r²SCAN gives half-Heusler HfRhSb an elastic constant (C11) of 242 GPa, an elastic constant (C12) of 112 GPa and an elastic constant (C44) of 75.2 GPa. HSE06 + spin-orbit coupling gives free carriers (electrons) in Ba2SrTi2O7 (I4/mmm) a highest power factor over relaxation time (300 K) of 7.3 ×10¹⁰ W/(m K² s), a highest power factor over relaxation time (600 K) of 19 ×10¹⁰ W/(m K² s) and a highest power factor over relaxation time (900 K) of 29 ×10¹⁰ W/(m K² s).